{"formula": "W", "sg": "Im-3m", "case": "rhodium replacing tungsten at the pure screw (1/2)⟨111⟩ dislocation, Burgers vector 1/2⟨111⟩, line along ⟨111⟩, one defect per 8.2 Å of line", "xc": "GGA-PBEsol", "distance between Rh and its closest neighboring atom at the core [Å]": 2.66, "net charge of Rh at the dislocation core from Löwdin population analysis [e]": 0.19, "distance from the dislocation core center to the most stable site [Å]": 1.5, "percentage excess in Voronoi volume at its preferred site in the pristine core [%]": 3.4}
{"formula": "amorphous Al₂O₃ with one added Rh atom", "case": "charge 0, mean over cells' lowest sites", "xc": "r2SCAN meta-GGA", "remark": "this method missed its lab check; a learned potential made the glass", "distance from Rh to its nearest neighbor [Å]": 2.15}